## InGaZnO₄ in a low-density amorphous state at 5.53 g/cm³, O atom (neighbours In at 2.09 Å (which has 6 O), In at 2.09 Å (6 O), In at 2.16 Å (6 O)), non-defective cell, melt-quench realization 3
HSE06 ΔSCF on r²SCAN geometries results
remark: not checked against measurements; a learned potential made the glass
ΔBE(O 1s) relative to the O mean in the defect-free film: -0.67 eV